DFT results

PBEsol+DMFT predicts that cubic Cr₄PdGaS₈ (space group F4̄3m) has a largest persistent d-electron local moment in the paramagnet of 3.085 μB and a maximum instantaneous local moment of a d shell of 3.322 μB.
PET-OMat-S (machine-learned potential) gives SrInAs (space group P3m1) an isotropic shear modulus μ (Hill approximation) of 20.59 GPa, a Hill Young's modulus EH of 51.76 GPa, an elastic tensor component C11 of 66.70 GPa, an elastic tensor component C12 of 20.02 GPa, an elastic tensor component C13 of 24.72 GPa and an elastic tensor component C33 of 48.67 GPa.
PBEsol predicts that tetragonal Ti₅Mo₄Al (space group P4/mmm) (remark: without LO-TO splitting) has an ω_max(Γ) of 318 cm⁻¹.
PBEsol predicts that orthorhombic GaInNAs (space group Pmn2₁) has a density of states N(E) averaged over approximately EF ± 0.4 eV of 0.032 states/eV per atom, an isotropic shear modulus μ (Hill approximation) of 45.92 GPa, a Hill Young's modulus EH of 118.5 GPa, a highest phonon frequency at q = 0 for the cell used in the calculation of 564.3 cm⁻¹, a Poisson's ratio from the Hill-averaged bulk and shear moduli of 0.290 and a calculated Vickers hardness (empirical relation) of 6.934 GPa.
r2SCAN predicts that tetragonal ordered Mg₀.₅Cd₀.₅SnSb₂ (space group I4̄) has a me* of 0.03 m_e.
r2SCAN+SOC predicts that tetragonal HfTiTaN₃ (space group I4mm) has a ΔHf of -1.61 eV/atom.
HSE06 gives monoclinic ZrSnTaSe₄Te₂ (space group Cm) an average volume per atom of 30.1 Å³ per atom.
HISS predicts that monoclinic Ba₂Sn₃O₈ (space group C2/m) (-0.75% biaxial strain in the (001) plane) has a computed min. direct gap of 5.503 eV, a ΔE vs. the undeformed cell of 0.834 meV atom⁻¹ and a mean biaxial stress (tension positive) of -1.133 GPa.